Simulation summary

* aqueous [Ca(C4H4O6)(OH)(H2O)4]⁻ ion, distorted octahedral, singlet, ligand bound by 1 carboxyl O, protonated at alcohol O ×2; ligand, in any protonation state: L-tartrate: ωB97M-V/SMD//B3LYP-D4 with no outer waters intrinsic atomic orbital charge on Ca 1.76 e, intrinsic atomic orbital charge on the L-tartrate ligand -1.71 e, mean intrinsic atomic orbital charge per water ligand -0.03 e, intrinsic atomic orbital charge on the hydroxide ligand -0.94 e, intrinsic atomic orbital charge on the most positive H 0.429 e